Calculated properties

Crystal  Symmetry  Case  Functional  Remark  Result
CdSnSSe  Amm2  at 6 GPa  DFT-PBEsol  -  D(E) averaged from about 0.2 eV below to about 0.2 eV above E_F 0.204 states/eV per atom; Fermi-surface average of v_F 5.892 10⁵ m/s
orthorhombic WIn2B2  Imm2  -  DFT-PBEsol  -  D(E) averaged from about 0.2 eV below to about 0.2 eV above E_F 0.327 states/eV per atom
trigonal Ge3Si2C  P3m1  (0001) plane strained biaxially by -1.5%  revPBE  -  D(E) averaged from about 0.2 eV below to about 0.2 eV above E_F 0.095 states/eV per atom
tetragonal TiMoN  I4_1md  (001) plane strained biaxially by +1.6%  LDA (VWN)  -  D(E) averaged from about 0.2 eV below to about 0.2 eV above E_F 0.832 states/eV per atom
WSbI  P-6m2  -  r2SCAN+rVV10  -  D(E) averaged from about 0.2 eV below to about 0.2 eV above E_F 0.881 states/eV per atom
monoclinic NiNbO2S2  Pm  pressure: 8 GPa  TPSS  -  D(E) averaged from about 0.2 eV below to about 0.2 eV above E_F 0.540 states/eV per atom
tetragonal TlAl2CAs  P4mm  at the lattice parameters of TlAl2CP  rSCAN  doubtful  D(E) averaged from about 0.2 eV below to about 0.2 eV above E_F 0.071 states/eV per atom
tetragonal KAg2BN2  I4/mmm  -  DFT (LDA)  doubtful  D(E) averaged from about 0.2 eV below to about 0.2 eV above E_F 0.066 states/eV per atom
B2 YZn  -  -  DFT-PBE  -  D(E) averaged from about 0.2 eV below to about 0.2 eV above E_F 1.122 states/eV per atom; Fermi-surface average of v_F 3.097 10⁵ m/s
hexagonal Ti2NCl  P-6m2  -  DFT (LDA)  -  D(E) averaged from about 0.2 eV below to about 0.2 eV above E_F 0.503 states/eV per atom; Fermi-surface average of v_F 2.698 10⁵ m/s
orthorhombic TaWSe4  Cmmm  -  WC  -  D(E) averaged from about 0.2 eV below to about 0.2 eV above E_F 0.661 states/eV per atom
Ga2Te2S  -  two-dimensional structure  DFT-PBE  -  D(E) averaged from about 0.2 eV below to about 0.2 eV above E_F 0.377 states/eV per atom
orthorhombic MgW  Cmmm  (001) plane strained biaxially by +1.5%  SCAN  -  D(E) averaged from about 0.2 eV below to about 0.2 eV above E_F 0.518 states/eV per atom; Fermi-surface average of v_F 5.164 10⁵ m/s; energy relative to the unstrained structure 9.312 meV per atom; avg. in-plane stress (+ = tension) 5.930 GPa
rhombohedral RuCoSi4  R-3m  -  MS2  -  D(E) averaged from about 0.2 eV below to about 0.2 eV above E_F 0.324 states/eV per atom
ZrTi3Si4  Pmmm  -  DFT-PBE  -  D(E) averaged from about 0.2 eV below to about 0.2 eV above E_F 0.552 states/eV per atom
Cu6InSn  P4/mmm  -  DFT-PBE  -  D(E) averaged from about 0.2 eV below to about 0.2 eV above E_F 0.305 states/eV per atom